First-principles data

V₃C in Pnma, No. 62
functional: HSE06
calculated band gap: 0.00 eV

NaO in Immm
functional: rev-vdW-DF2
calculated band gap: 2.01 eV